Crystal  Space group  Functional  Result
CoSb2O6  P42/mnm  r²SCAN+U  Pugh's ratio B/G 2.02; longitudinal sound velocity v_L 7.13 km s⁻¹; sound velocity v_T (shear mode) 3.89 km s⁻¹; mean sound speed 4.34 km s⁻¹; Debye temperature 576 K; κ_L,min 1.6 W/m-K
tetragonal CrCo₂Zn  P4/mmm, #123  r2SCAN  V/N 11.7 Å³ per atom